HfZr3 (space group P-6m2), (11-20)-oriented surface, d_slab = 7.9 Å | RPBE | work function: 2.97 eV
KYF2I2 (space group R3m), freestanding sheet, 1 layer thick | LDA (remark: doubtful) | work function: 6.72 eV
CoWP (space group Pnma), (001) surface, 13.5 Å film | r2SCAN+rVV10 | work function: 4.45 eV
Zr2RuFeSe2 (space group R3m), (11-20)-oriented surface, d_slab = 6.3 Å | PBE (remark: doubtful) | work function: 3.49 eV
hexagonal close-packed Zn, (10-11)-oriented surface, d_slab = 8.3 Å | LDA | work function: 4.45 eV; vs experiment: Zn (P63/mmc): work function 4.27 eV (approximate, photoelectric threshold)
tr6-CaSi2, (11-20)-oriented surface, d_slab = 5.8 Å | PBEsol | work function: 3.66 eV
GeSSe (space group P3m1), freestanding sheet, 3-layer stack | LDA (remark: doubtful) | work function: 5.70 eV
CsCl-type CoAl, (1 1 0)-oriented surface, d_slab = 10.0 Å | r2SCAN | work function: 4.93 eV